Calculated properties

Crystal  Space group  System  Functional  Work function [eV]
TiNiAl$_{2}$  Cmcm  (001) surface plane, 9.4 Å thick film  PBEsol  4.05